DFT results

PET-MAD-S 1.6 (machine-learned potential) gives Ba6In2NF (Fm-3m) (-3.6% uniaxial strain along [001]) an E_strained − E_unstrained of 7.043 meV per atom and a uniaxial stress (+ tensile, − compressive) of -1.868 GPa.
WC gives tetragonal CdHgSe2 (P-4m2, no. 115) (-0.5% biaxial strain parallel to (001)) (remark: without LO-TO splitting) a highest optical phonon frequency at Γ of 188 1/cm.